DFT results

crystal; symmetry; method; result
Bi2Ga2Ca; R-3m; r2SCAN+rVV10; "imaginary dielectric function ε_2 (interband only) at 0.5 eV 3.0; imaginary dielectric function ε_2 (interband only) at 0.75 eV 5.3; imaginary dielectric function ε_2 (interband only) at 1 eV 6.2; imaginary dielectric function ε_2 (interband only) at 1.25 eV 7.9; imaginary dielectric function ε_2 (interband only) at 1.5 eV 12; imaginary dielectric function ε_2 (interband only) at 2 eV 16"
NiNb3; Cmmm; r²SCAN; "imaginary dielectric function ε_2 (interband only) at 3 eV 18; imaginary dielectric function ε_2 (interband only) at 5 eV 14"
ScNi3Ge2; P6/mmm; r²SCAN; "imaginary dielectric function ε_2 (interband only) at 0.5 eV 28; imaginary dielectric function ε_2 (interband only) at 0.75 eV 37; imaginary dielectric function ε_2 (interband only) at 1 eV 28; imaginary dielectric function ε_2 (interband only) at 1.25 eV 19; imaginary dielectric function ε_2 (interband only) at 1.5 eV 19; imaginary dielectric function ε_2 (interband only) at 2 eV 14"
ZrCoCuAl; F-43m; r²SCAN; "imaginary dielectric function ε_2 (interband only) at 3 eV 12; imaginary dielectric function ε_2 (interband only) at 5 eV 13"
Al3Ta5; C2/m; r²SCAN; "imaginary dielectric function ε_2 (interband only) at 0.5 eV 80; imaginary dielectric function ε_2 (interband only) at 0.75 eV 45; imaginary dielectric function ε_2 (interband only) at 1 eV 32; imaginary dielectric function ε_2 (interband only) at 1.25 eV 28; imaginary dielectric function ε_2 (interband only) at 1.5 eV 27; imaginary dielectric function ε_2 (interband only) at 2 eV 22"
CoCaSi; P4/nmm; r2SCAN+rVV10; "imaginary dielectric function ε_2 (interband only) at 3 eV 7.7; imaginary dielectric function ε_2 (interband only) at 5 eV 4.1"
GaNi2Ho6; Immm; r²SCAN; "imaginary dielectric function ε_2 (interband only) at 0.5 eV 60; imaginary dielectric function ε_2 (interband only) at 0.75 eV 46; imaginary dielectric function ε_2 (interband only) at 1 eV 40; imaginary dielectric function ε_2 (interband only) at 1.25 eV 31; imaginary dielectric function ε_2 (interband only) at 1.5 eV 27; imaginary dielectric function ε_2 (interband only) at 2 eV 20"
PtCoMnTi; F-43m; r²SCAN; "imaginary dielectric function ε_2 (interband only) at 3 eV 23; imaginary dielectric function ε_2 (interband only) at 5 eV 8.3"
GaZn5Ni6; P2/m; r²SCAN; "imaginary dielectric function ε_2 (interband only) at 3 eV 6.4; imaginary dielectric function ε_2 (interband only) at 5 eV 7.8"
CuIr3Ca2Si4; P-4m2; r²SCAN; "imaginary dielectric function ε_2 (interband only) at 3 eV 8.7; imaginary dielectric function ε_2 (interband only) at 5 eV 5.4"
In12ScLa3; P4/mmm; r²SCAN; "imaginary dielectric function ε_2 (interband only) at 3 eV 8.2; imaginary dielectric function ε_2 (interband only) at 5 eV 7.8"
BiSc6As2Se3; C2/m; r²SCAN; "imaginary dielectric function ε_2 (interband only) at 0.5 eV 42; imaginary dielectric function ε_2 (interband only) at 0.75 eV 15; imaginary dielectric function ε_2 (interband only) at 1 eV 6.8; imaginary dielectric function ε_2 (interband only) at 1.25 eV 6.1; imaginary dielectric function ε_2 (interband only) at 1.5 eV 6.3; imaginary dielectric function ε_2 (interband only) at 2 eV 7.1"